First-principles data

crystal & system & theory & remark & result \\
\hline
wurtzite GaN with 12.5% B on the cation sublattice & stress-free, one quasi-random Ga42B6N48 cell, lowest unconstrained path found for polarization reversal in 48 formula units & LDA & not checked against measurements & energy barrier for polarization reversal 112.8 meV per formula unit \\
polar Pca2₁ Hf$_{0.5}$Zr$_{0.5}$O$_2$ containing Cd on 3.12% of cation sites together with compensating O-site vacancies on 1.56% of O sites & stress-free, one quasi-random Zr16Hf15CdO63 cell, lowest unconstrained path found for polarization reversal in 32 formula units & PBEsol & not checked against measurements & energy barrier for polarization reversal 43.8 meV per formula unit \\
wurtzite AlN with Mg on 2.08% of the cation sites and O on 2.08% of the anion sites & stress-free, one quasi-random Al47MgN47O cell, uniform polarization reversal through the layered hexagonal structure & r2SCAN+rVV10 & not checked against measurements & energy barrier for polarization reversal 213.7 meV per formula unit; energy difference between the reversed and initial states at fixed dopant positions 0.0 meV per formula unit \\
wurtzite AlN with Ca on 4.17% of the cation sites and Hf on 4.17% of the cation sites & stress-free, one quasi-random Al44Ca2Hf2N48 cell, lowest unconstrained path found for polarization reversal in 48 formula units & PBEsol & not checked against measurements & energy barrier for polarization reversal 77.7 meV per formula unit \\
polar Pca2₁ ZrO$_2$ containing Gd on 6.25% of cation sites together with compensating O-site vacancies on 1.56% of O sites & (001) film at 0% biaxial strain, one quasi-random Zr30Gd2O63 cell, uniform polarization reversal with the polar and spacer layers swapping roles & LDA & not checked against measurements & energy barrier for polarization reversal 19.7 meV per formula unit; energy difference between the reversed and initial states at fixed dopant positions 9.0 meV per formula unit; spontaneous polarization P$_s$ (half the switched charge along c) 49.4 μC/cm2 \\
polar orthorhombic (Pca21) HfO2 with Sr on 6.25% of the cation sites and compensating vacancies on 3.12% of the O sites, with the dopants filling adjacent cation planes in turn, normal to the polar phase's b axis & stress-free, Hf30Sr2O62 cell, uniform polarization reversal with oxygen crossing the cation planes, through Pbcm & PBEsol & not checked against measurements & energy barrier for polarization reversal 199.7 meV per formula unit; energy difference between the reversed and initial states at fixed dopant positions -0.1 meV per formula unit; spontaneous polarization P$_s$ (half the switched charge along c) 64.7 μC/cm2 \\
polar orthorhombic (Pca21) ZrO2 with Y on 3.12% of the cation sites and Ta on 3.12% of the cation sites & stress-free, one quasi-random Zr30YTaO64 cell, uniform polarization reversal with the polar and spacer layers swapping roles & PBEsol & not checked against measurements; another path to the same state is lower & energy barrier for polarization reversal 101.3 meV per formula unit \\
wurtzite AlN with 8.33% B on the cation sublattice & (0001) film at -2% biaxial strain, one quasi-random Al44B4N48 cell, lowest unconstrained path found for polarization reversal in 48 formula units & PBEsol & not checked against measurements & energy barrier for polarization reversal 91.2 meV per formula unit \\